Computed values

tetragonal Pt5SnSb [P4/mmm] (under 3 GPa) was studied in r²SCAN, where its D(E) averaged from about 0.2 eV below to about 0.2 eV above E_F equals 0.396 states/eV per atom.

orthorhombic Zr3Mo13 [Amm2] was studied in r2SCAN+SOC, where its D(E) averaged from about 0.4 eV below to about 0.4 eV above E_F equals 0.635 states/eV per atom.

rhombohedral Ba2LaBiO6 [R-3] was studied in MACE-MPA-0+D3(BJ) (machine-learned potential), where its average volume per atom equals 17.2 Å³ per atom.

SbTeSe3 [P21/m] (at 4.5 GPa) was studied in GGA-PBEsol, where its D(E) averaged from about 0.2 eV below to about 0.2 eV above E_F equals 0.218 states/eV per atom.

Within GGA-PBEsol, rhombohedral RbGeCl3 [R-3] is found to have an elastic constant C33 of 11.85 GPa, an elastic constant C44 of 4.21 GPa and a Poisson's ratio (Hill) of 0.406.

Within PET-OMAD-S (machine-learned potential), monoclinic Y4SnWS2 [P2/m] is found to have an enthalpy of formation of -0.88 eV per atom.

Within HSE, tetragonal AgAl2S4 [P-42m] is found to have a D(E) averaged from about 0.2 eV below to about 0.2 eV above E_F of 0.478 states/eV per atom.

rhombohedral SrGeH6 [R-3m] was studied in r²SCAN, where its average volume per atom equals 10.3 Å³ per atom.